First-principles data

1. gaseous LuBr, name: lutetium monobromide: ωB97M-V//ωB97X-D3(BJ) (remark: more diffuse functions might bind the anion more) Lu 5d AO contribution to the excess-electron MO (optimized anion) 23 %, residual weight of the relaxed anion's extra-electron orbital after projecting out the occupied free-atom shells 77 %, root-mean-square orbital radius r_rms of the excess electron (relaxed anion) 3.8 Å